amorphous In-Ga-Zn-O (In:Ga:Zn = 1:1:2), O atom (bonded to 3 In and 1 Ga at 1.92 to 2.20 Å), quenched sample no. 7, free of defects by LAK on r2SCAN geometries (remark: such values missed their lab check; a learned potential made the glass) → C_Q(¹⁷O) -2.42 MHz
Ta2N (No. 164), free-standing (0001) nanofilm (thickness 1.47 nm), 9 atomic planes, both surfaces ending in Ta 1.26 Å above the adjacent N plane as cut by RPBE on rescaled r2SCAN geometries (remark: not checked against measurements) → energy per atom relative to the bulk crystal at 0 K 0.321 eV atom⁻¹, surface excess energy based on nominal area at 0 K 2.78 J/m2
Hf (No. 194), Os solute by DFT (r2SCAN) (remark: this method missed its lab check on differences between solutes) → Q_vac (equilibrium, from the most stable site) 3.39 eV
a-Ga-Zn-O (cation ratio Ga:Zn = 1:5), Zn atom (bonded to 3 O; to 4 O without the defect; 2.25 Å from the defect) at an O vacancy holding two H (charge +2; as one H on metal and a hydroxyl; the missing O was bonded to 4 Zn; nearest metals Zn at 1.9 Å, Zn at 1.9 Å, Zn at 2.3 Å, Zn at 2.9 Å and Zn at 3.1 Å) by DFT (r2SCAN) (remark: such values missed their lab check; a learned potential made the glass) → nuclear quadrupole coupling constant C_Q of ⁶⁷Zn 51.6 MHz, quadrupolar asymmetry parameter η_Q 0.26
bare wurtzite ZnO(10-10), Si atom (in Cl3Si; bonded to 3 Cl, and to Zn of the surface) of the adsorbed product of the step SiCl3* → SiCl2* + Cl* (earlier: Si2Cl6 dissociates at its bond to SiCl3; SiCl3 = trichlorosilyl), coverage 0.75 per nm² by HSE06 ΔSCF on r2SCAN+rVV10 geometries (remark: not checked against measurements; the product may have lower forms) → Si 2p3/2 BE shift (reference: Si attached to Si and 3 Cl in Si2Cl6 vapor) -2.17 eV
W(110), with half a layer of O in threefold hollows (2×1), Al atom (in C2H6Al; bonded to 2 C, and to 2 O of the surface) of the adsorbed product of the step AlMe3 → AlMe2* + Me*, coverage 0.88 per nm² by RPBE ΔSCF on r2SCAN+rVV10 geometries (remark: not checked against measurements; the product may have lower forms) → core-level Al 2p3/2 binding-energy shift (relative to Al bonded to 3 C in gaseous AlMe3, after adding the adsorbate-free surface's work function) -1.01 eV
a-In-Ga-O (cation ratio In:Ga = 2:1), In atom (bonded to 6 O; 3.02 Å from the defect) at an O vacancy holding one H (charge -1; as H on metal; the missing O was bonded to 2 In and 1 Ga; nearest metals Ga at 1.5 Å, In at 2.0 Å, In at 2.6 Å, In at 3.2 Å and Ga at 3.2 Å) by DFT (r2SCAN) (remark: such values missed their lab check, which had only other elements; a learned potential made the glass; it may ionize in a larger cell; metals trap two of the electrons, and in HSE06 such forms are almost never as stable as charge +1) → indium-115 quadrupolar coupling C_Q 234 MHz, quadrupolar asymmetry parameter η_Q 0.58
non-crystalline SiO2 bearing 4.1 surface OH groups per nm², reaction O-H* + O-Al(OMe)2* → (O)2Al(OMe)* + MeOH (later ligand exchange; following O-H* + Al(OMe)3 → O-Al(OMe)2* + MeOH; the grafted Al is bonded to one O and one OH of the surface), cell area 1.45 nm² by rev-vdW-DF2//r2SCAN+rVV10 (remark: r2SCAN+rVV10 missed its lab check on barriers; one patch of a glass that a learned potential made) → activation energy E_a 0.08 eV, reverse barrier from the adsorbed products 0.19 eV, effective activation barrier E_eff (maximum height of any state above any preceding state, desorption included) 1.64 eV
corundum-type Ga2O3, O-site P (PO), defect charge +5, off-center P resembling an interstitial next to a vacancy, scattering by free carriers excluded, 1e20 defects per cm³ by HSE06 (partly with r2SCAN force constants) + T-matrix and Boltzmann transport (remark: the same calculation in r2SCAN missed its lab check on dopants that give free carriers) → average defect scattering rate of 1.5 THz phonons from mass contrast alone 0.010 ns⁻¹, average defect scattering rate of 2 THz phonons from mass contrast alone 0.032 ns⁻¹, average defect scattering rate of 3 THz phonons from mass contrast alone 0.16 ns⁻¹, average defect scattering rate of 4 THz phonons from mass contrast alone 0.34 ns⁻¹, average defect scattering rate of 6 THz phonons from mass contrast alone 0.40 ns⁻¹, average defect scattering rate of 8 THz phonons from mass contrast alone 13 ns⁻¹
dissociation step *CCHCHCC → *CHCC + *CHC on the (111) facet of Cu by rev-vdW-DF2 → length of the breaking C-C bond at the TS 2.19 Å, magnitude of the imaginary vibrational wavenumber at the saddle point, slab kept rigid 335 1/cm, q_Bader(ads) at the TS -1.35 e, change in forward activation energy on including zero-point energy -0.12 eV
transition-state structure for O diffusing into the Ru(10-11) slab, O overlayer of 10.6 nm⁻² (7/cell), least-bound adatom between its lowest-energy sites at depth ≤ 2.15 Å and at 2.15–4.3 Å, the rest remaining on the surface by rev-vdW-DF2 → O vibrational frequency (lower of two transverse modes, frozen lattice) 698 1/cm, higher frequency of the two O modes orthogonal to the reaction coordinate in a rigid host 746 1/cm
TaB2 (P6/mmm), interstitial C, most stable site, C taken from CH4 with release of H2 by RPBE on rescaled r2SCAN geometries (remark: not checked against measurements; the real crystal is probably full of vacancies, unlike this ideal one) → solution energy without ZPE correction 6.75 eV, dissolution energy with r2SCAN zero-point correction 6.25 eV